PBEsol run on tetragonal NdFe4Al8 in I4/mmm, tetragonal finished: unit-cell edge length a = 8.653 angstrom, cell length c = 4.964 angstrom [observed: a = 8.78, c = 5.04 Å (ThMn12 type, X-ray diffraction)]
HSE06 run on orthorhombic BaAl2S2Se2 in Cccm, orthorhombic finished: unit-cell edge length a = 6.086 angstrom, cell length b = 11.31 angstrom, cell length c = 11.24 angstrom
r²SCAN+D3(BJ) run on laitakarite (Bi4Se3) in R-3m, Ge substituting for Bi (6-fold site), 1 in 16 finished: unit-cell edge length a = 4.210 angstrom, cell length c = 41.23 angstrom, average of the 6 shortest interatomic distances from the doping site = 2.932 angstrom, relative variation of the volume per atom = -1.511 %
r2SCAN run on tetragonal In4AlPAs4 in I-4m2, tetragonal, germanium atom occupying an arsenic lattice site (next to 2 Al and 2 In), 1/12 substitution finished: unit-cell edge length a = 4.219 angstrom, cell length c = 30.09 angstrom, average of the 4 shortest interatomic distances from the doping site = 2.547 angstrom, relative variation of the volume per atom = 0.279 %
PBEsol run on zircon-type BiVO4, cadmium atom occupying a vanadium lattice site, 1/6 substitution finished: unit-cell edge length a = 7.169 angstrom, cell length c = 6.597 angstrom, average of the 4 shortest interatomic distances from the doping site = 2.117 angstrom, relative variation of the volume per atom = -0.774 %
r2SCAN run on tetragonal ZrNb2Al in P4/mmm, tetragonal finished: unit-cell edge length a = 4.019 angstrom, cell length c = 4.611 angstrom
PBEsol run on TiVAl2, slab model of the (100) surface, film thickness ca. 8 Å, Miller indices {110} referred to the underlying tetragonal lattice finished: unit-cell edge length a = 3.853 angstrom, cell length b = 7.970 angstrom, mean nearest-neighbour distance = 2.657 angstrom, thickness d from the bottommost to the topmost atom = 5.842 angstrom
r2SCAN run on Y2Ir3Rh in R-3m, Au substituting for Rh, 1 in 4 finished: unit-cell edge length a = 5.353 angstrom, cell length c = 13.05 angstrom, average of the 6 shortest interatomic distances from the doping site = 2.712 angstrom, relative variation of the volume per atom = 0.877 %
r2SCAN run on cubic Nb6PtAg in Pm-3, cubic, gold atom occupying a silver lattice site, 1/4 substitution finished: unit-cell edge length a = 5.195 angstrom, average of the 12 shortest interatomic distances from the doping site = 2.914 angstrom, relative variation of the volume per atom = -0.023 %
PBEsol run on anatase TiO2 finished: unit-cell edge length a = 3.770 angstrom, cell length c = 9.553 angstrom [observed: a = 3.785, c = 9.514 Å (anatase)]
PBEsol run on triclinic La3Al2I2 in P-1, triclinic finished: unit-cell edge length a = 4.292 angstrom, cell length b = 10.08 angstrom, cell length c = 11.00 angstrom
r2SCAN run on monoclinic Sn5Ge4Si in Cm, monoclinic, antimony atom occupying a tin lattice site (site 5 of 5), dopant: Sb, 4% finished: unit-cell edge length a = 14.28 angstrom, cell length b = 4.327 angstrom, cell length c = 10.57 angstrom, average of the 4 shortest interatomic distances from the doping site = 2.713 angstrom, relative variation of the volume per atom = 0.693 %
r2SCAN run on cubic ZrFeZn4 in F-43m, cubic, ruthenium atom occupying an iron lattice site, 1/4 substitution finished: unit-cell edge length a = 6.992 angstrom, average of the 16 shortest interatomic distances from the doping site = 2.937 angstrom, relative variation of the volume per atom = 0.468 %
r2SCAN run on cubic Mg3CdSe4 in P-43m, cubic, arsenic atom occupying a selenium lattice site, 1/16 substitution finished: unit-cell edge length a = 5.998 angstrom, average of the 4 shortest interatomic distances from the doping site = 2.592 angstrom, relative variation of the volume per atom = 0.293 %
rVV10 run on Sn2Pt3S3Se7 in P3m1, Cr substituting for Sn (next to 6 Se), 1 in 6 finished: unit-cell edge length a = 3.798 angstrom, cell length c = 26.79 angstrom, average of the 6 shortest interatomic distances from the doping site = 2.560 angstrom, relative variation of the volume per atom = -2.157 %
r2SCAN run on orthorhombic HfNbTi2O8 in Cmmm, orthorhombic finished: unit-cell edge length a = 6.633 angstrom, cell length b = 6.677 angstrom, cell length c = 6.153 angstrom, mass density = 6.034 g/cm³, mean nearest-neighbour distance = 1.994 angstrom, minimum nearest-neighbour distance = 1.981 angstrom